Computed values

Compound	Space group	System	Functional	Remark	Formation energy [eV]
Nb3Co	Pm-3n	neutral Nb-on-Co antisite, 32-atom cell, Nb-rich	HSE06	doubtful: it includes the strain energy of another functional's geometry	0.52
CaB₂SnO₆	R-3	neutral calcium vacancy (V_Ca), supercell size: 40 atoms, reference: pure elements	HSE06	doubtful: it includes the strain energy of another functional's geometry	12.76